Calculated properties

interstitial H near the interface of SiO2 on the polar faces of 4H-SiC, 4.1 Å into the amorphous SiO2 from interface 2, the C face, (000-1), of 4H-SiC against SiO2, bonded to 1 O at charge +1, bonded to 1 Si at charge -1 / HISS (remark: one site in one model; shallow levels aren't counted) / equilibrium defect charge at EF − EV = 0, referenced to the 4H-SiC valence band 1 e / q at EF = E_CBM (4H-SiC) -1 e